First-principles data

Calculations on the (-111) surface of monoclinic HfO2, bare at first, then loaded with 3.1 HBr per nm² (1.31 nm² surface cell) with r²SCAN+rVV10 (remark: a rebuilt layer, which a real surface needn't reach) yield a pre-modification mean Bader charge of surface Hf that becomes bonded to 1 added Br of 2.69 e, an average Bader charge on surface Hf atoms with 1 added Br, after surface modification of 2.67 e, an average backbond length to O before the modification for surface Hf bound to 1 of the added Br (intact backbonds only) of 2.133 angstrom and a mean Hf–O back-bond length after modification, intact back bonds of surface Hf bonded to 1 added Br of 2.135 angstrom.